{"compound": "Sc8Fe3RuPd4", "space_group": "I4/mmm", "method": "WC", "remark": "doubtful: it includes the strain energy of another functional's geometry", "energy of mixing from Sc2RuPd and Sc2FePd in the P4/mmm structure [meV/atom]": 2.741}
{"compound": "Sc4FeRuPd2", "space_group": "P4/mmm", "method": "TM", "remark": "doubtful: it includes the strain energy of another functional's geometry", "energy of mixing from Sc2RuPd and Sc2FePd in the P4/mmm structure [meV/atom]": 7.028}